{"formula": "Pd2AgAuZn", "sg": "Cmcm, No. 63", "xc": "DFT (r2SCAN)", "average nearest-neighbor distance around Ag (CN = 12) [Å]": 2.887}
{"formula": "PtCdAg3", "sg": "Cm, No. 8", "xc": "DFT (r2SCAN)", "average nearest-neighbor distance around Ag (CN = 12) [Å]": 2.900, "average nearest-neighbor distance around Cd (CN = 12) [Å]": 2.903}